Simulation summary

## IrNiO₄ (space group I4₁md)
SevenNet-l3i5 (machine-learned potential) results
remark: without LO-TO splitting
maximum zone-center phonon frequency (no LO-TO splitting): 674 cm-1

## CsCNSe(100) surface (space group Pnma), 4.0 Å slab
HSE06 results
mean nearest-neighbor separation: 1.807 Å
vertical distance between the film's topmost and bottommost nuclei: 3.921 Å
minimum distance between any two atoms: 1.173 Å